DFT results

HSE06 + SOC run on AlN/Al0.875Ga0.125N heterojunction grown on GaN(0001) finished: E_c(Al0.875Ga0.125N) - E_c(AlN) = -0.273 eV, computed E_g(AlN) = 5.08 eV, computed E_g(Al0.875Ga0.125N) = 4.80 eV
HSE06 + SOC run on Al0.5625Ga0.4375Sb/In0.0625Ga0.9375Sb on GaSb(110) finished: E_c(In0.0625Ga0.9375Sb) - E_c(Al0.5625Ga0.4375Sb) = -0.420 eV, E_v(Al0.5625Ga0.4375Sb) - E_v(In0.0625Ga0.9375Sb) = -0.266 eV, computed E_g(Al0.5625Ga0.4375Sb) = 1.20 eV, computed E_g(In0.0625Ga0.9375Sb) = 0.510 eV
HSE06 + SOC run on Al0.0625Ga0.9375As0.5625Sb0.4375/In0.5Al0.5As0.75Sb0.25 heterojunction grown on InP(001) finished: E_c(In0.5Al0.5As0.75Sb0.25) - E_c(Al0.0625Ga0.9375As0.5625Sb0.4375) = 0.0974 eV, E_v(Al0.0625Ga0.9375As0.5625Sb0.4375) - E_v(In0.5Al0.5As0.75Sb0.25) = 0.261 eV, computed E_g(Al0.0625Ga0.9375As0.5625Sb0.4375) = 0.764 eV, computed E_g(In0.5Al0.5As0.75Sb0.25) = 1.12 eV
HSE06 + SOC run on In0.25Ga0.75As/Al0.875Ga0.125As0.75Sb0.25 heterojunction grown on GaAs(001) finished: E_c(Al0.875Ga0.125As0.75Sb0.25) - E_c(In0.25Ga0.75As) = 0.335 eV, E_v(In0.25Ga0.75As) - E_v(Al0.875Ga0.125As0.75Sb0.25) = 0.129 eV, computed E_g(In0.25Ga0.75As) = 0.950 eV, computed E_g(Al0.875Ga0.125As0.75Sb0.25) = 1.41 eV
HSE06 + SOC run on Ge/Si heterojunction grown on Si0.25Ge0.75(110) finished: E_c(Si) - E_c(Ge) = -0.428 eV, E_v(Ge) - E_v(Si) = 0.691 eV, computed E_g(Ge) = 0.646 eV, computed E_g(Si) = 0.909 eV; vs measured: the interface of Si with Ge: conduction band offset = 0.15 eV (in size, n-N isotype heterojunction, C-V intercept), valence band offset = 0.2 eV (Ge's edge is the higher, (111) face, probably less accurate; Ge vacuum-deposited on cleaved Si(111) 2x1, UPS)
HSE06 + SOC run on AlAs0.4375P0.5625/In0.375Ga0.625P heterojunction grown on In0.1875Ga0.8125As(001) finished: E_c(In0.375Ga0.625P) - E_c(AlAs0.4375P0.5625) = 0.290 eV, E_v(AlAs0.4375P0.5625) - E_v(In0.375Ga0.625P) = -0.303 eV, computed E_g(AlAs0.4375P0.5625) = 1.76 eV, computed E_g(In0.375Ga0.625P) = 1.74 eV
HSE06 + SOC run on Cd0.125Mg0.875S0.625Se0.375/InAs0.5625P0.4375 heterojunction grown on InP(110) (remark: this method failed a lab check: barrier for electrons) finished: E_c(InAs0.5625P0.4375) - E_c(Cd0.125Mg0.875S0.625Se0.375) = -0.775 eV
a dielectric-dependent hybrid + SOC run on BiScO3/Sr0.5Ca0.5TiO3 heterojunction grown on AgNbO3(001) (remark: this method failed a lab check: barrier for electrons) finished: E_c(Sr0.5Ca0.5TiO3) - E_c(BiScO3) = -0.743 eV
HSE06 + SOC run on Al0.0625Ga0.9375Sb/GaSb heterojunction grown on GaSb(001) finished: E_c(GaSb) - E_c(Al0.0625Ga0.9375Sb) = -0.0187 eV, E_v(Al0.0625Ga0.9375Sb) - E_v(GaSb) = -0.0320 eV, computed E_g(Al0.0625Ga0.9375Sb) = 0.640 eV, computed E_g(GaSb) = 0.589 eV
HSE06 + SOC run on Hg0.25Zn0.75Se0.625Te0.375/CdSe on GaSb(110) finished: E_c(CdSe) - E_c(Hg0.25Zn0.75Se0.625Te0.375) = -0.0864 eV, E_v(Hg0.25Zn0.75Se0.625Te0.375) - E_v(CdSe) = 0.600 eV, computed E_g(Hg0.25Zn0.75Se0.625Te0.375) = 0.876 eV, computed E_g(CdSe) = 1.39 eV
HSE06 + SOC run on Si0.25Ge0.75/Si heterojunction grown on Si0.75Ge0.25(110) finished: E_c(Si) - E_c(Si0.25Ge0.75) = -0.284 eV, E_v(Si0.25Ge0.75) - E_v(Si) = 0.689 eV, computed E_g(Si0.25Ge0.75) = 0.647 eV, computed E_g(Si) = 1.05 eV
HSE06 + SOC run on InAs/Al0.3125Ga0.6875Sb heterojunction grown on GaSb(001) finished: E_c(Al0.3125Ga0.6875Sb) - E_c(InAs) = 1.19 eV, E_v(InAs) - E_v(Al0.3125Ga0.6875Sb) = -0.468 eV, computed E_g(InAs) = 0.263 eV, computed E_g(Al0.3125Ga0.6875Sb) = 0.984 eV
HSE06 + SOC run on InP0.625Sb0.375/InSb on InAs0.5Sb0.5(001) finished: E_c(InSb) - E_c(InP0.625Sb0.375) = 0.282 eV, E_v(InP0.625Sb0.375) - E_v(InSb) = -0.447 eV, computed E_g(InP0.625Sb0.375) = 0.283 eV, computed E_g(InSb) = 0.117 eV
HSE06 + SOC run on In0.25Al0.125Ga0.625As/Al0.375Ga0.625As heterojunction grown on GaAs(001) finished: E_c(Al0.375Ga0.625As) - E_c(In0.25Al0.125Ga0.625As) = 0.409 eV, E_v(In0.25Al0.125Ga0.625As) - E_v(Al0.375Ga0.625As) = 0.248 eV, computed E_g(In0.25Al0.125Ga0.625As) = 1.16 eV, computed E_g(Al0.375Ga0.625As) = 1.81 eV
HSE06 + SOC run on GaAs0.125P0.625Sb0.25/GaAs0.8125Sb0.1875 heterojunction grown on GaAs(110) finished: E_c(GaAs0.8125Sb0.1875) - E_c(GaAs0.125P0.625Sb0.25) = -0.283 eV, E_v(GaAs0.125P0.625Sb0.25) - E_v(GaAs0.8125Sb0.1875) = -0.223 eV, computed E_g(GaAs0.125P0.625Sb0.25) = 1.55 eV, computed E_g(GaAs0.8125Sb0.1875) = 1.04 eV
a dielectric-dependent hybrid + SOC run on PbHfO3/PbZr0.5Hf0.5O3 heterojunction grown on PbHfO3(001) (remark: this method failed a lab check: barrier for electrons) finished: E_c(PbZr0.5Hf0.5O3) - E_c(PbHfO3) = 0.0896 eV